DFT results

crystal & space group & system & functional & remark & result \\
\hline
m-ZrO2 & - & pair made of a chlorine dopant on an oxygen site and interstitial hydrogen, charge -1, spin 1/2, on the O site with 3 Zr at a mean 2.09 Å, about C1 symmetry, nucleus: O with 4 Zr at 2.14 to 2.23 Å, 2.17 Å from the atom with the most spin & PBEsol on HSE06 geometries & - & isotropic ¹⁷O hyperfine coupling a 1.32 MHz; axial ¹⁷O hyperfine coupling b (A∥ = a + 2b) -2.43 MHz; quadrupole coupling eQVzz/h of ¹⁷O -0.80 MHz; net spin on the atom (in its Voronoi cell) 0.031 electrons \\
α-Al2O3 & R-3c & N on O's site next to Y on Al's site, charge 0, spin 1/2, about C1 symmetry, nucleus: O with 4 Al at 1.86 to 1.97 Å, 2.62 Å from the atom with the most spin & r²SCAN on HSE06 geometries & in a test radical the isotropic part was over 25% off the all-electron value & isotropic ¹⁷O hyperfine coupling a -11.0 MHz; axial ¹⁷O hyperfine coupling b (A∥ = a + 2b) -6.74 MHz \\
beta-Ga2O3 & C2/m & C on O's site next to Cl on O's site, charge 0, spin 1/2, on the O site with 3 Ga at a mean 1.91 Å and the O site with 4 Ga at a mean 2.01 Å, about Cs symmetry, nucleus: O with 3 Ga at 1.83 to 1.96 Å, 2.98 Å from the atom with the most spin, mean of 2 alike & DD-PBE0 on HSE06 geometries & this charge is never the stable one & isotropic ¹⁷O hyperfine coupling a -24.4 MHz; axial ¹⁷O hyperfine coupling b (A∥ = a + 2b) -6.32 MHz; quadrupole coupling eQVzz/h of ¹⁷O 5.46 MHz; net spin on the atom (in its Voronoi cell) 0.037 electrons \\
monoclinic HfO2 & #14 & niobium dopant on a hafnium site, charge 0, spin 1/2, about C1 symmetry, nucleus: O with 1 Nb at 2.00 Å and 2 Hf at 2.07 to 2.13 Å, 2.0 Å from the atom with the most spin & HSE06 & - & isotropic ¹⁷O hyperfine coupling a 4.18 MHz; axial ¹⁷O hyperfine coupling b (A∥ = a + 2b) -3.68 MHz; net spin on the atom (in its Voronoi cell) 0.026 electrons; net s spin on the atom (in its PAW sphere) -0.001 electrons; net p spin on the atom (in its PAW sphere) 0.001 electrons \\